[derived from HSE06, and from the study of self-trapping (r2SCAN, with the carrier's self-interaction removed), with any spin-orbit correction] monoclinic GaTaO₄ [C2/m]: computed band gap (including any spin-orbit correction) minus the self-trapped hole level depth = 3.73 eV
[derived from HSE06, and from the study of self-trapping (r2SCAN, with the carrier's self-interaction removed), with any spin-orbit correction] cubic CuBC₄N₄ [P4̄3m]: computed band gap (including any spin-orbit correction) minus the self-trapped hole level depth = 4.03 eV